Simulation summary

| Formula | Space group | Method | Surface energy [J/m²] |
|---|---|---|---|
| K2PdSnS4 (110) surface | #140 | r2SCAN+rVV10 | 0.38 |
| Zr5O6S4 (001) surface | #139 | r2SCAN | 0.47 |
| In6W2TeO18 (30-32) surface | #150 | r2SCAN | 1.21 |
| Ga4AsP3 (110) surface | #215 | r2SCAN+rVV10 | 1.00 |